First-principles data

[PET-OMAD-S (machine-learned potential)] MgS5Zn4 in No. 82: frequency of the lowest Γ-point optical mode (negative values denote imaginary frequencies) = 91.83 1/cm